Crystal  Symmetry  Case  Method  Result
cubic Ni8H  Fm-3m  (111) face  learned potential, on a structure that it relaxed and DFT didn't  H adsorption energy from a machine-learned potential (structure relaxed with the same potential) -0.62 eV; O adsorption energy from a machine-learned potential (structure relaxed with the same potential) 0.17 eV; ΔE_ads(H*) − ΔE_ads(O*) (MLFF energies, MLFF-optimised structures) -0.78 eV
monoclinic OsLi3O4  P2/c  (010) face  learned potential, on a structure that it relaxed and DFT didn't  H adsorption energy from a machine-learned potential (structure relaxed with the same potential) -0.76 eV